Simulation summary

According to HSE06-D3(BJ)//r2SCAN+rVV10, the etch step (*N)(*O)2Si(NH2) + H2O(g) → (*N)(*O)Si(NH2)(OH) + *OH (H2O breaking the Si-O back bond) on amorphous Si2N2O surface bearing 1.7 NH2 groups, 3.4 OH groups and 3.4 NH groups per square nanometer (at the Si atom initially bonded to two O (1.63, 1.64 Å) and two N (1.71, 1.72 Å), 1.63 Å bond cleaved, 1.18 nm² surface cell) (remark: its edge-sharing tetrahedra may be unusually reactive; one patch of a glass that a learned potential made; one site of one small amorphous model; the surface is metastable, as it has a lower form) has a calculated gap of the thin slab with its surface states (with the products adsorbed) of 5.01 eV.

At the HSE06-D3(BJ)//r2SCAN+rVV10 level, the etch step (*Ge)2(*SiH)Ge• + Cl2(g) → (*Ge)2(*SiH)GeCl + Cl(g) (the dangling bond taking Cl from Cl2) on Si0.5Ge0.5(100)-(2×1), with one H on each dimer atom (1.22 nm² cell) (remark: its k-points omit Γ, so the gap may be too wide; one random arrangement of the alloy) shows a calculated gap of the thin slab with its surface states (before the step) of 1.24 eV, a highest occupied level of the slab (before the step, relative to vacuum) of -5.15 eV and a lowest unoccupied level of the slab (before the step, relative to vacuum) of -3.92 eV.

At the HSE06-D3(BJ)//r2SCAN+rVV10 level, the etch step (*N)2(*NH)SiF + HF(g) → (*N)(*NH)SiF2 + *NH (HF breaking the Si-N back bond (to *N)) on amorphous Si3N4 with 4.3 NH2 and 4.3 NH per nm² (at the Si that starts bonded to F at 1.61, N at 1.70, N at 1.78 and N at 1.82 Å, whose 1.78 Å bond breaks, 1.16 nm² cell) (remark: its edge-sharing tetrahedra may be unusually reactive; one patch of a glass that a learned potential made; one site of one small amorphous model; the surface is metastable, as it has a lower form) shows a calculated gap of the thin slab with its surface states (with the products adsorbed) of 4.59 eV.

According to r2SCAN+rVV10, the reaction O-TaCl4* + H2 → O-TaHCl3* + HCl (co-reactant's ligand exchange; following O-H* + TaCl5 → O-TaCl4* + HCl; the grafted Ta is bonded to one O and one OH of the surface) on α-cristobalite SiO2(101) with a single-silanol surface concentration of 4.9 × 10¹⁴ cm⁻² (slab area 1.63 nm² per cell) has a calculated gap of the thin slab with its surface states (before the step) of 3.35 eV, a calculated gap of the thin slab with its surface states (at the transition state) of 3.62 eV and a calculated gap of the thin slab with its surface states (after the step, with any gaseous product gone) of 3.74 eV.